Calculated properties

## Ba2CdB2O6, (100) film, about 8 Å thick, with Pb for the outermost Ba
DFT-PBEsol results
EA: 2.97 eV

## Ni2CuIn2 (10-10) (#164), thickness t = 14.3 Å
DFT (LDA) results
near-Fermi-level density of states (DOS, window half-width ≈ 0.2 eV): 0.578 states/eV per atom

## RuZn2Si (P63/mmc), (10-10) surface, 3.4 Å film
BEEF-vdW results
remark: doubtful: it includes the strain energy of another functional's geometry
surface energy per unit area: 1.43 J m-2

## Ru3Cu8 (#12), substitutional silver on the ruthenium site (next to 11 Cu and 1 Ru), 1 out of 9
MACE-MPA-0 (machine-learned potential) results
ΔE_sub: -0.46 eV

## InSn (110) (#141), thickness t = 3.4 Å
DFT-PBEsol results
surface energy per unit area: 0.59 J m-2

## Sc2NiIn2Sn4 (Cmmm), (100) surface, 4.2 Å film
DFT (LDA) results
electron work function: 4.19 eV

## Na2Cu2ZrS4 (010) (#12), thickness t = 3.7 Å
DFT-r2SCAN results
EA: 2.75 eV

## strontium zirconate (010) (#15), thickness t = 10.0 Å
DFT-HSE06 results
surface energy per unit area: 1.15 J m-2

## Li2B2S5 (#63), substitutional bismuth on the sulfur site (site 1 of 3), 1 out of 30
DD-RSH-CAM results
computed largest gap near EF: 2.285 eV
computed occupied-unoccupied gap: 2.285 eV
total spin magnetic moment of the cell: 1 Bohr magnetons
maximum site-projected spin moment: 0.173 Bohr magnetons

## zirconium monogermanide (110) (#62), thickness t = 6.8 Å
HISS+SOC results
electron work function: 3.63 eV

## CoNi3Cu2 (P4mm)
r2SCAN+rVV10 results
computed bandgap energy: 0.00 eV

## BaVNiP2 (100) (#119), thickness t = 7.7 Å
DFT-HSE06 results
remark: doubtful: it includes the strain energy of another functional's geometry
surface energy per unit area: 1.17 J m-2